First-principles data

formula; space group; system; theory; remark; result
K2HSBr; P21/m; -; r2SCAN meta-GGA; doubtful; hole mass (harmonic mean over directions) 1.985 m_e
GaRuSc; P-62m; -; r2SCAN+SOC; -; density of states within about 0.4 eV of the Fermi level 0.497 states/eV per atom
ordered BiSbS0.5Te2.5; Cm; point defect I_Te (site 5 of 5), 1 out of 15; rev-vdW-DF2; doubtful; substitution energy -0.11 eV
Hg2Zn3Se4Te; R3m; (010) surface, 8.4 Å film; HSE06 hybrid DFT; -; surface energy 0.20 J/m²
BiSnAu (11-20) surface; P3m1; 6.3 Å thick; DFT (PBEsol); -; density of states within about 0.2 eV of the Fermi level 0.527 states/eV per atom
YScN2; C2/m; neutral N vacancy (next to 1 Sc and 5 Y), 32-atom cell; DFT (PBEsol); -; "calculated gap between filled and empty levels 0.000 eV; calculated widest gap near the Fermi level 0.218 eV"
IrHf2Si2 (100) surface; P4/mbm; 6.2 Å thick; r2SCAN+SOC; -; work function 4.15 eV
Sc3Ru2In3; P-62m; Ga substituting for In, 1 in 9; vdW-DF-cx; doubtful: it includes the strain energy of another functional's geometry; substitution energy -0.17 eV
ZrMnCu4; F-43m; -; DFT (PBEsol); -; bulk modulus 146 GPa
ordered Ge0.5Sn0.5O2; P2_1/c; -; DFT (PBEsol); -; formation energy -1.73 eV per atom
HfPt2Si2; I4/mmm; (100) surface, 5.9 Å film; r2SCAN meta-GGA; -; "mean distance to the nearest neighbour 2.472 Å; distance between the film's outermost nuclei 4.739 Å; shortest distance between two atoms 2.340 Å"
TiTe5; Cmcm; sheet, 2 layers; optB86b-vdW; -; density of states within about 0.2 eV of the Fermi level 0.140 states/eV per atom